Ru3B in P-6m2 | time-dependent LDA | energy loss at the strongest EEL peak by time-dependent density functional theory: 29.8 eV
orthorhombic Li2SiS3 in Cmc2_1 | time-dependent LDA | energy loss at the strongest EEL peak by time-dependent density functional theory: 18.2 eV
hexagonal MnHfB4 in P6/mmm | time-dependent LDA | energy loss at the strongest EEL peak by time-dependent density functional theory: 23.8 eV
rhombohedral ULiCl6 in R-3 | time-dependent LDA | energy loss at the strongest EEL peak by time-dependent density functional theory: 23.1 eV
tetragonal CoCu2SiS4 in I-42m | time-dependent LDA | energy loss at the strongest EEL peak by time-dependent density functional theory: 20.1 eV
B20 rhodium silicide | time-dependent r2SCAN | energy loss at the strongest EEL peak by time-dependent density functional theory: 23.9 eV
cubic lithium chloride (LiCl) in Pm-3n | time-dependent r2SCAN | energy loss at the strongest EEL peak by time-dependent density functional theory: 18.2 eV
orthorhombic ReMoB in Fmmm | time-dependent LDA | energy loss at the strongest EEL peak by time-dependent density functional theory: 27.2 eV
triclinic Al3BS6 in P1 | time-dependent LDA | energy loss at the strongest EEL peak by time-dependent density functional theory: 19.1 eV
orthorhombic BeMgB4 in Cmmm | time-dependent LDA | energy loss at the strongest EEL peak by time-dependent density functional theory: 21.3 eV
hexagonal Rh4Ru3P4 in P-6m2 | time-dependent LDA | energy loss at the strongest EEL peak by time-dependent density functional theory: 25.9 eV
tetragonal IrCr in P4/mmm | time-dependent r2SCAN | energy loss at the strongest EEL peak by time-dependent density functional theory: 29.0 eV
orthorhombic AlMg2LiO4 in Cmmm | time-dependent LDA | energy loss at the strongest EEL peak by time-dependent density functional theory: 23.4 eV
orthorhombic RhTaSi in Pnma | time-dependent LDA | energy loss at the strongest EEL peak by time-dependent density functional theory: 23.0 eV
eta-Hf3N2 in R-3m | time-dependent LDA | energy loss at the strongest EEL peak by time-dependent density functional theory: 20.8 eV
3C-SiC in F-43m | time-dependent r2SCAN | energy loss at the strongest EEL peak by time-dependent density functional theory: 22.5 eV
orthorhombic PtIrTc in Cmcm | time-dependent r2SCAN | energy loss at the strongest EEL peak by time-dependent density functional theory: 31.8 eV
triclinic Be2RaCl6 in P1 | time-dependent LDA | energy loss at the strongest EEL peak by time-dependent density functional theory: 22.9 eV
tetragonal BeMgS2 in I-42d | time-dependent LDA | energy loss at the strongest EEL peak by time-dependent density functional theory: 18.3 eV
rhombohedral LaAlO3 in R-3c | time-dependent LDA | energy loss at the strongest EEL peak by time-dependent density functional theory: 31.0 eV
orthorhombic tungsten monoboride (WB) in Pnma | time-dependent r2SCAN | energy loss at the strongest EEL peak by time-dependent density functional theory: 26.8 eV
Li3AlCl6 in R3 | time-dependent LDA | energy loss at the strongest EEL peak by time-dependent density functional theory: 19.2 eV
orthorhombic SnCaSr in Pnma | time-dependent LDA | energy loss at the strongest EEL peak by time-dependent density functional theory: 11.2 eV
FeB-type manganese monoboride | time-dependent r2SCAN | energy loss at the strongest EEL peak by time-dependent density functional theory: 25.9 eV
delafossite AgAlO2 in R-3m | time-dependent LDA | energy loss at the strongest EEL peak by time-dependent density functional theory: 24.4 eV
orthorhombic LiHCl2 in Pmn2_1 | time-dependent LDA | energy loss at the strongest EEL peak by time-dependent density functional theory: 20.5 eV
BCl3 in P63/m | time-dependent LDA | energy loss at the strongest EEL peak by time-dependent density functional theory: 21.8 eV
hexagonal MnBaS3 in P6_3/mmc | time-dependent r2SCAN | energy loss at the strongest EEL peak by time-dependent density functional theory: 23.8 eV
LiAlCl4 in I41/a | time-dependent LDA | energy loss at the strongest EEL peak by time-dependent density functional theory: 19.8 eV
NaCs2SbCl6 double perovskite in Fm-3m | time-dependent LDA | energy loss at the strongest EEL peak by time-dependent density functional theory: 20.3 eV
LiMoIr6 in P4/mmm | time-dependent r2SCAN | energy loss at the strongest EEL peak by time-dependent density functional theory: 30.4 eV
hexagonal RhRu2TcB6 in P-6m2 | time-dependent LDA | energy loss at the strongest EEL peak by time-dependent density functional theory: 27.5 eV